First-principles data

ordered Ge₀.₂Si₀.₈C (Cm) was studied in GFN1-xTB (tight binding), where its directionally averaged hole effective mass (harmonic mean) equals 0.699 m0, its VRH shear modulus G equals 131.6 GPa, its Hill-averaged Young's modulus equals 322.8 GPa, its Poisson's ratio ν_H in the Hill approximation equals 0.226 and its empirically predicted hardness H_V equals 19.87 GPa.